Simulation summary

* Ir(111) with one fcc-bound O atom per four top-layer Ir atoms (2×2 periodicity), surface O atom (bonded to Ir, and to C of the adsorbate; 0.9 Å above the adsorbate-free surface's top heavy atom) beside intact adsorbed CF, adsorbed at an areal density of 0.98/nm²: r2SCAN+rVV10 (remark: at best metastable, as a reacted form is lower; a bond of the surface opens) bond length O-Ir 2.19 Å, bond length O-C (to the adsorbate) 1.25 Å